First-principles data

* orthorhombic K3VTe2Se2 (space group Fmm2, No. 42): r2SCAN+rVV10 conduction-band effective mass along b 0.80 m₀, electron mass parallel to the a-axis 1.5 m₀, electron effective mass along [001] 2.1 m₀
* monoclinic KHg(SCN)3 (space group P2_1/m, No. 11): r²SCAN electron mass parallel to the a-axis 0.64 m₀, conduction-band effective mass along b 1.1 m₀, effective electron mass along c* 12 m₀